Calculated properties

At the r²SCAN level, the (11-20) surface of Hf2S (space group P-3m1) (10.3 Å film) shows a work function of 3.3 eV.
At the HISS level, a (10-10) slab of AsPt (space group P6_3/mmc) (13.4 Å slab) shows a work function of 5.1 eV.